Computed values

- cubic yttrium sesquioxide, Hf_Y-Ca_Y associate, charge +1, spin 1/2, on the Y site with 6 O at a mean 2.28 Å and the Y site with 6 O at a mean 2.28 Å, about C1 symmetry, nucleus: Y with 6 O at 2.17 to 2.53 Å, 2.53 Å from the atom with the most spin: HSE06 (remark: the isotropic part lacks core polarization) ⁸⁹Y isotropic hyperfine coupling constant 8.54 MHz, A_dip(⁸⁹Y) (A∥ = A_iso + 2A_dip) -2.08 MHz
- o-hafnium(IV) oxide (space group Pca2₁), Y_Hf-C_O associate, charge 0, spin 1/2, on the O site with 4 Hf at a mean 2.18 Å, about C1 symmetry, nucleus: Y with 7 O at 2.16 to 3.00 Å and 1 C at 2.59 Å, part of the defect, 2.59 Å from the atom with the most spin: HSE06 (remark: the electron may be partly the host's own; the isotropic part lacks core polarization) ⁸⁹Y isotropic hyperfine coupling constant -10.6 MHz, A_dip(⁸⁹Y) (A∥ = A_iso + 2A_dip) -2.87 MHz
- hafnium zirconate (HfZrO₄) (space group Pc), Y_Hf-Al_Zr associate, polar orthorhombic phase, Hf and Zr in alternate (001) planes, charge -1, spin 1/2, about C1 symmetry, nucleus: Y with 7 O at 2.14 to 2.43 Å, part of the defect, 2.43 Å from the atom with the most spin: HSE06 (remark: this charge is never the stable one; the isotropic part lacks core polarization) ⁸⁹Y isotropic hyperfine coupling constant 1.15 MHz, A_dip(⁸⁹Y) (A∥ = A_iso + 2A_dip) -0.50 MHz